Calculated properties

β-silicon nitride, Os-on-Si substitution (Os(Si)), charge +1, spin 1/2, about Cs symmetry, nucleus: Si with 4 N at 1.73 to 1.75 Å, 3.26 Å from the atom with the most spin, mean of 2 alike; HSE06 (remark: the isotropic part lacks core polarization); ²⁹Si A-tensor principal component of least magnitude -20.2 MHz; ²⁹Si A-tensor principal component of second-largest magnitude -20.4 MHz; largest-magnitude principal value of the ²⁹Si hyperfine tensor -26.6 MHz
cubic diamond (carbon), substitutional Ir atom (Ir(C)), charge 0, spin 1/2, about C3v symmetry, nucleus: C with 4 C at 1.51 to 1.55 Å, 3.83 Å from the atom with the most spin, mean of 3 alike; DD-PBE0 on HSE06 geometries; ¹³C Fermi contact term a 35.8 MHz; b(¹³C) (where A∥ = a + 2b) 2.77 MHz; site spin magnetisation (Voronoi-cell integration) 0.025 electrons
N on Si's site near the interface of HfO2 on Si(001), 8.2 Å into the Si from interface 2, the lower (001) face of Si against HfO2; r²SCAN (remark: one site in one model; shallow levels aren't counted); ground-state charge state in the p-type limit (EF at the Si VBM) 1 e; q(EF = EC), Si -1 e
amorphous In-Ga-Zn-O (In:Ga:Zn = 4:1:1), In atom (neighbours O at 2.15, 2.16, 2.18, 2.26, 2.28 and 2.31 Å; nearest metal In at 3.14 Å; 2.4 Å from the defect) at an O vacancy with one H 4.2 Å away (charge 0; as H on metal; the missing O was bonded to 1 In and 2 Ga; the metals nearest to the vacant site are In at 1.9 Å, Zn at 2.0 Å, In at 2.4 Å, In at 2.5 Å and Ga at 3.4 Å); r²SCAN (remark: not checked against measurements; a learned potential made the glass; the structure isn't a minimum in HSE06; this method's Ga and In couplings were 30 to 70% too small in two measured radicals; the isotropic part lacks core polarization; this form is never the stable one in HSE06); Fermi contact term for ¹¹⁵In -33.3 MHz; weakest principal hyperfine coupling to the indium-115 nucleus -32.0 MHz; middle eigenvalue of the In-115 hyperfine matrix (ordered by magnitude) -33.4 MHz; largest-magnitude eigenvalue of the In-115 hyperfine matrix -34.4 MHz
gas-phase abstraction pathway from SiH₂Cl₂ + Br to SiHCl₂ + HBr; ωB97X-D3(BJ); d(Br–H) of the new bond in the second product 1.42 Å; Mayer bond order (MBO) of the newly formed Br–H bond in the second product 0.99; charge on the bromine centre in the second product by Hirshfeld partitioning -0.10 e
Ge dangling bond back-bonded to three Ge atoms near the GeO₂/Ge(111) interface, Ge side of interface 2, d = 0.8 Å; HSE06 (remark: one site in one model); total spin magnetic moment (q = 0) 1 μB; d(Ge–Ge), shortest bond of the Ge atom, q = 0 2.440 Å; intrinsic atomic orbital (IAO) partial charge of Ge in charge state 0 0.10 e; largest atomic Hirshfeld spin population, on Ge, charge state 0 0.53 μB
hydroxylated wurtzite ZnO(10-10), with 3.0 terminal OH, 3.0 bridging OH and 3.0 H2O per nm², C atom (in C2H3O2; bonded to 2 O and C) of reacted acetic acid (split into C2H3O2 (on Zn) and H (on O)), coverage 0.75 per nm²; r2SCAN+rVV10 (remark: other products may be lower); smallest bond length d(C–O) 1.26 Å; maximum C–O bond length 1.27 Å; bonded C–C distance 1.51 Å; height z (z = 0 at the top heavy atom of the adsorbate-free surface) 0.9 Å
AlF₃/α-AlF₃(011̄2) with one AlF₃ unit added, reaction Al(tfac)3* → Al(tfac)3(g) (tfac = trifluoroacetylacetonate) at the added Al atom (originally bonded to 5 F), 1.92 nm² surface cell; ωB97M-V//r2SCAN+rVV10 (remark: not checked against measurements; a state may be metastable); E_des of the etch product 3.81 eV
α-aluminum oxide, Ru-on-Al substitution (Ru(Al)), charge +1, spin 1, about C1 symmetry, nucleus: O with 3 Al at 1.87 to 2.01 Å and 1 Ru at 1.93 Å, 1.93 Å from the atom with the most spin; HSE06; isotropic ¹⁷O HFCC -3.21 MHz; uniaxial hyperfine constant b of the oxygen-17 nucleus (A∥ = a + 2b) -5.31 MHz; oxygen-17 quadrupole coupling constant (QCC) -3.49 MHz; asymmetry parameter of the electric-field-gradient (EFG) tensor 0.59; site spin magnetisation (Voronoi-cell integration) 0.098 electrons; spin-up minus spin-down s occupation in the atom's PAW sphere 0.001 electrons
amorphous In-Ga-Zn-O (In:Ga:Zn = 5:1:6), O atom (bonded to 2 In and 2 Zn; 2.80 Å from the defect) at an O vacancy with one H 2.7 Å away (charge -1; as H on metal; the missing O was bonded to 1 In and 3 Zn; the metals nearest to the vacant site are Zn at 1.6 Å, Zn at 1.8 Å, In at 2.0 Å, Zn at 2.2 Å and Zn at 3.1 Å); r²SCAN (remark: such values missed their lab check; a learned potential made the glass; it may ionize in a larger cell; metals trap two of the electrons, and in HSE06 such forms are almost never as stable as charge +1); ¹⁷O quadrupole coupling constant (C_Q) -3.13 MHz; EFG tensor asymmetry 0.79
reaction Cu(CH3)* + H* → Cu* + CH4* on Al/Cu-terminated θ-CuAl2(101); RPBE//rev-vdW-DF2; activation energy Ea (reference: reactants adsorbed separately) 1.10 eV
reaction Si2H6* → 2 SiH3* on Rh(111) precovered with 1.3 hfac per nm², 1.57 nm² cell, hfac: hexafluoroacetylacetonate; RPBE//rev-vdW-DF2 (remark: not checked against measurements; it may split as it lands); ΔE of reaction with adsorbates at infinite separation -3.47 eV
pristine ruthenium (0001) substrate, N atom (in C8H24N4Ta; bonded to 2 C and Ta, and to Ru of the surface; one of 3 alike) of the adsorbed product of the step Ta(NMe2)5 → Ta(NMe2)4* + NMe2*, at a coverage of 0.99/nm²; PBEsol ΔSCF on r2SCAN+rVV10 geometries (remark: not checked against measurements; the product may have lower forms); core-level N 1s binding-energy shift (relative to N bonded to 2 C and Ta in gaseous Ta(NMe2)5, a mean over 5 such atoms, after adding the adsorbate-free surface's work function) 1.31 eV
gaseous C24H54Ge3O3 (SMILES C[C](C)(C)[Ge]1([C](C)(C)C)[O][Ge]([C](C)(C)C)([C](C)(C)C)[O][Ge]([C](C)(C)C)([C](C)(C)C)[O]1), from the crystal with space group R3̄c, 2 formula units per primitive cell, hypothetical packing copied from the Si analogue; rev-vdW-DF2; molecular dipole moment 0.02 D; Ge-O bond length (avg.) 1.807 Å; Ge-C bond length (avg.) 2.014 Å
one adsorbed gallium atom on a dimerized Si(100)-(2×1) surface whose dimer atoms each carry a single hydrogen atom; PBEsol (remark: the same calculation in r2SCAN+rVV10 missed its lab check on barriers); ΔE_hop, easy direction 0.026 eV; hopping diffusion barrier along the second easiest direction 0.374 eV
AlMo₃ [Pm3̄n, #223], Bi-on-Mo substitution (Bi(Mo)); PBEsol on r2SCAN geometries (remark: not checked against measurements); solution energy of Bi relative to bulk Bi and bulk Mo 3.91 eV